Simulation summary

| Formula | Space group | Case | Functional | Remark | E_vac − EF [eV] |
|---|---|---|---|---|---|
| RhPtPd2Ga2 | Pmc21 | (110) surface, 10.8 Å film | r2SCAN+SOC | - | 4.76 |
| Pt5PdZn4 | P4/mmm | (110) surface, 7.9 Å film | DFT (r2SCAN) | - | 4.99 |
| Ti5NiGa4 | No. 123 | (110)-oriented surface, film thickness 5.9 Å | hybrid DFT (HSE06) | - | 4.22 |
| stage-2 lithiated graphite (LiC12) | - | isolated sheet, layer count 3 | r2SCAN+D3(BJ) | doubtful | 3.32 |
| ordered ScTe0.5Se0.5 | No. 187 | (11-20)-oriented surface, film thickness 3.9 Å | DFT (PBEsol) | - | 3.82 |
| Fe4ZnGa | C2/m | (110) surface, 10.5 Å film | BEEF-vdW | - | 4.10 |
| Ti2MoGe2 | No. 127 | (100)-oriented surface, film thickness 13.2 Å | DFT (PBEsol) | - | 4.31 |
| Y2Sc2Ge2N | No. 139 | (100)-oriented surface, film thickness 4.3 Å | hybrid DFT (HSE06) | - | 2.68 |
| Ni2AuSn2 | P3m1 | (11-20) surface, 6.4 Å film | DFT (PBEsol) | - | 4.61 |
| Co2AsTe2 | No. 194 | isolated sheet, layer count 2 | vdW-DF3-opt2 | - | 4.84 |
| TiNb7 | No. 139 | (100)-oriented surface, film thickness 4.6 Å | AM05 | - | 3.98 |
| Sr2Ti2Bi2OF2 | No. 139 | (100)-oriented surface, film thickness 8.1 Å | DFT (r2SCAN) | - | 2.35 |
| YNi2Ge | - | (10-10) film, about 10 Å thick (on the ordered crystal's own axes), with Pt for the outermost Ni | DFT (r2SCAN) | - | 3.66 |
| ScMnGe | No. 139 | (001)-oriented surface, film thickness 6.7 Å | DFT (PBEsol) | - | 3.32 |
| Mn3Pt2Ni5 | No. 47 | (110)-oriented surface, film thickness 6.3 Å | hybrid DFT (HSE06) | doubtful: the k-mesh, or the interpolation on it, may be too coarse | 4.39 |
| HfZrBiSb | No. 164 | (11-20)-oriented surface, film thickness 4.1 Å | hybrid DFT (HSE06) | - | 4.43 |
| MgV5Ru6 | - | (001)-oriented film, around 13 Å thick, {110} surface in the parent cubic setting, substitutional Os on the outermost Ru sites | rev-vdW-DF2 | - | 5.20 |
| MgRh2Al | No. 123 | (110)-oriented surface, film thickness 10.6 Å | DFT (PBEsol) | - | 4.49 |
| Ba2Sc2Sb2P | No. 139 | (100)-oriented surface, film thickness 12.3 Å | r2SCAN+SOC | - | 2.75 |
| Y6In3O2 | I4/mmm | (101) surface, 4.6 Å film | DFT (r2SCAN) | - | 2.69 |
| Hf2ZrC2N | No. 164 | (11-20)-oriented surface, film thickness 6.5 Å | DFT (r2SCAN) | - | 3.14 |
| Pt3Cu | - | (110)-oriented film, ~10 Å thick ({100} of the parent cubic lattice) | DFT (r2SCAN) | - | 5.52 |
| Hf2Ta2C3 | No. 160 | (11-20)-oriented surface, film thickness 4.8 Å | DFT (r2SCAN) | - | 3.62 |
| Hf2Au3 | No. 129 | (001)-oriented surface, film thickness 14.9 Å | DFT (r2SCAN) | - | 3.98 |
| Sc6GeS5 | No. 12 | (010)-oriented surface, film thickness 11.0 Å | DFT (PBEsol) | - | 3.08 |
| Sn5Te6 | No. 12 | (110)-oriented surface, film thickness 6.2 Å | DFT (r2SCAN) | - | 4.64 |
| TiTaC2 | No. 164 | (10-10)-oriented surface, film thickness 6.3 Å | hybrid DFT (HSE06) | - | 4.08 |
| CuBi | No. 51 | isolated sheet, layer number N = 1 | BEEF-vdW | - | 3.98 |
| Pt2Cu | - | (0001)-oriented film, thickness ≈ 13 Å, Ni substituted for the outermost Pt | DFT (r2SCAN) | - | 4.98 |
| CuSnSb2 | I-42d | (110) surface, 4.3 Å film | hybrid DFT (HSE06) | - | 4.66 |
| BaMgGa3 | - | (100) film, about 14 Å thick, with Sn for the outermost Ga | DFT (r2SCAN) | - | 3.66 |
| Sb2CrS6 | No. 12 | isolated sheet, layer number N = 1 | DFT (LDA) | - | 5.61 |